First-principles data

PBEsol predicts that Hf4TaNbC6 (space group C2/m) has a bulk modulus of 277 GPa. PET-OMat-S (machine-learned potential) gives hafnium titanium nickel germanide (HfTiNi₂Ge₄) (space group P4mm) a bulk modulus of 121 GPa. PBEsol gives rubidium magnesium arsenide (RbMg₄As₃) (space group P4/mmm) a bulk modulus of 28 GPa. PBEsol predicts that Mg2Si2P2SbAs (space group P1) has a bulk modulus of 63 GPa. PET-OMat-S (machine-learned potential) gives Cu₂SiTeS₂ (space group Cc) a bulk modulus of 67 GPa. MACE-MPA-0 (machine-learned potential) predicts that intermetallic Ti₃WAl₄ (space group C2) has a bulk modulus of 144 GPa. PBEsol predicts that Ti2Nb2Ru (space group R-3m) has a bulk modulus of 177 GPa. PBEsol predicts that hexagonal Na3Sb (space group P63/mmc) has a bulk modulus of 21 GPa. HSE06 predicts that CaNi₂Si₂N (space group I4/mmm) has a bulk modulus of 141 GPa. PBEsol predicts that L10 NiPd has a bulk modulus of 209 GPa. PBEsol predicts that KAg2SbCl6 (space group R-3) has a bulk modulus of 15 GPa. SevenNet-0 (machine-learned potential) gives tungsten titanium molybdenum carbide (WTiMo₂C₄) (space group Pmm2) a bulk modulus of 319 GPa. HSE06 gives RhCuTe4 (space group P2/m) a bulk modulus of 37 GPa. PET-MAD-S 1.6 (machine-learned potential) gives intermetallic ZrAlZn (space group I4mm) a bulk modulus of 98 GPa. PET-OMAD-S (machine-learned potential) gives hafnium zirconium tungsten germanide (HfZrW₂Ge₂) (space group I4mm) a bulk modulus of 171 GPa. PET-OMat-S (machine-learned potential) gives iron zinc germanide (Fe₆ZnGe) (space group P4/mmm) a bulk modulus of 138 GPa. PBEsol predicts that MgHgSn2P4 (space group I-4) has a bulk modulus of 63 GPa. HSE06 gives intermetallic BaPt₂Zn₂ (space group I4/mmm) a bulk modulus of 84 GPa. r2SCAN gives BaBO₃ (space group P1) a bulk modulus of 40 GPa. PBEsol predicts that ruthenium cobalt nickel silicide (RuCoNi₂Si₈) (space group P4/mmm) has a bulk modulus of 171 GPa. LDA predicts that Ta3Pd (space group Pm-3n) has a bulk modulus of 235 GPa. PET-OMat-S (machine-learned potential) predicts that GePb₂Te₃ (space group P-3m1) has a bulk modulus of 41 GPa. PBEsol predicts that intermetallic MgCu₄Zn₂Ga (space group P4/mmm) has a bulk modulus of 115 GPa. PBEsol gives Cd2HgS2Se (space group Imm2) a bulk modulus of 58 GPa.